Calculated properties

At the HSE06 on r2SCAN geometries level, an O atom (bonded to 2 Ga and 1 Zn at 1.87 to 1.92 Å) in gallium zinc oxide (amorphous, 1 Ga per 1 Zn) (defect-free, melt-quenched sample 7) (remark: such values missed their lab check; a learned potential made the glass) shows a C_Q(¹⁷O) of 4.81 MHz.
At the DFT-r2SCAN level, an O atom (bonded to 2 Ga; 2.83 Å from the defect) at interstitial H (charge -1; as H on metal; nearest metals Ga at 1.5 Å, Ga at 2.7 Å, Ga at 2.8 Å, Ga at 3.2 Å and Zn at 3.4 Å) in gallium zinc oxide (amorphous, 5 Ga per 1 Zn) (remark: such values missed their lab check; a learned potential made the glass; usually not the lowest form at this charge) shows a C_Q(¹⁷O) of 5.21 MHz and an electric-field-gradient (EFG) asymmetry η of 0.65.
According to LAK on r2SCAN geometries, an O atom (bonded to 1 In and 2 Zn; 2.15 Å from the defect) at interstitial H (charge +1; as a hydroxyl; nearest metals Zn at 2.5 Å, In at 2.7 Å, Zn at 3.0 Å, Zn at 3.1 Å and Ga at 3.4 Å) in underdense amorphous InGaZnO4 of density 5.24 g/cm³ (remark: such values missed their lab check; a learned potential made the glass; includes a lasting rearrangement of the glass; the sign means little, as η is near 1) has a C_Q(¹⁷O) of -2.19 MHz.
At the HSE06 on r2SCAN geometries level, an O atom (bonded to 4 In; 3.40 Å from the defect) at an O vacancy (charge +2; the missing O was bonded to 4 In; nearest metals In at 2.1 Å, In at 2.2 Å, In at 2.4 Å, In at 2.6 Å and In at 3.5 Å) in indium gallium oxide (amorphous, 3 In per 1 Ga) (remark: such values missed their lab check; a learned potential made the glass; the structure isn't a minimum in HSE06) shows a C_Q(¹⁷O) of -3.64 MHz.
At the DFT-r2SCAN level, an O atom (bonded to 2 In and 2 Zn; 2.67 Å from the defect) at interstitial H (charge +1; as a hydroxyl; nearest metals Zn at 2.4 Å, Zn at 2.4 Å, In at 2.5 Å, In at 2.6 Å and In at 2.7 Å) in amorphous In-Ga-Zn oxide (In:Ga:Zn = 2:1:3) (remark: such values missed their lab check; a learned potential made the glass) shows a C_Q(¹⁷O) of 2.26 MHz and an electric-field-gradient (EFG) asymmetry η of 0.19.
According to LAK on r2SCAN geometries, an O atom (bonded to 1 Ga and 3 Zn; 3.96 Å from the defect) at an O vacancy (charge 0; the missing O was bonded to 1 Ga and 3 Zn; nearest metals Ga at 1.6 Å, Zn at 1.7 Å, Zn at 2.6 Å, Zn at 2.8 Å and Ga at 3.2 Å) in gallium zinc oxide (amorphous, 1 Ga per 5 Zn) (remark: such values missed their lab check; a learned potential made the glass) has a C_Q(¹⁷O) of -2.41 MHz.
At the DFT-r2SCAN level, an O atom (bonded to 4 Ga at 1.89 to 2.27 Å) in indium gallium oxide (amorphous, 1 In per 5 Ga) (defect-free, melt-quenched sample 5) (remark: such values missed their lab check; a learned potential made the glass; the sign means little, as η is near 1) shows a C_Q(¹⁷O) of 3.49 MHz and an electric-field-gradient (EFG) asymmetry η of 0.98.
According to LAK on r2SCAN geometries, an O atom (bonded to 2 In and 1 Zn; 3.30 Å from the defect) at interstitial H (charge +1; as a hydroxyl; nearest metals Zn at 2.4 Å, In at 2.6 Å, In at 2.7 Å, In at 2.7 Å and Zn at 3.0 Å) in amorphous In-Zn oxide (In:Zn = 2:1) (remark: such values missed their lab check; a learned potential made the glass; includes a lasting rearrangement of the glass; the sign means little, as η is near 1) has a C_Q(¹⁷O) of 3.77 MHz.
At the LAK on r2SCAN geometries level, an O atom (bonded to 2 In, 1 Ga and 1 Zn; to 1 In, 1 Ga and 1 Zn without the defect; 2.61 Å from the defect) at interstitial H (charge +1; as a hydroxyl; nearest metals Zn at 2.4 Å, In at 2.5 Å, Zn at 2.5 Å, Ga at 2.6 Å and Zn at 2.7 Å) in amorphous In-Ga-Zn oxide (In:Ga:Zn = 3:2:1) (remark: such values missed their lab check; a learned potential made the glass) shows a C_Q(¹⁷O) of -4.06 MHz.
According to DFT-r2SCAN, an O atom (bonded to 4 In at 2.09 to 2.22 Å) in indium zinc oxide (amorphous, 5 In per 1 Zn) (defect-free, melt-quenched sample 3) (remark: such values missed their lab check; a learned potential made the glass) has a C_Q(¹⁷O) of -2.79 MHz and an electric-field-gradient (EFG) asymmetry η of 0.69.
According to LAK on r2SCAN geometries, an O atom (bonded to 1 In and 2 Ga; 2.88 Å from the defect) at interstitial H (charge -1; as H on metal; nearest metals Zn at 1.7 Å, Zn at 1.7 Å, Ga at 2.6 Å, Ga at 3.1 Å and In at 3.3 Å) in amorphous mixed oxide of indium, gallium and zinc in the atomic proportions 1:4:1 (remark: such values missed their lab check; a learned potential made the glass; usually not the lowest form at this charge) has a C_Q(¹⁷O) of 4.74 MHz.
According to LAK on r2SCAN geometries, an O atom (bonded to 2 Ga and 1 Zn; 2.12 Å from the defect) at an O vacancy holding one H (charge +1; as H on metal; the missing O was bonded to 2 Ga and 1 Zn; nearest metals Ga at 1.8 Å, Zn at 2.0 Å, Ga at 2.8 Å, Zn at 3.3 Å and Ga at 3.5 Å) in amorphous mixed oxide of indium, gallium and zinc in the atomic proportions 1:3:2 (remark: such values missed their lab check; a learned potential made the glass; includes a lasting rearrangement of the glass) has a C_Q(¹⁷O) of 4.77 MHz.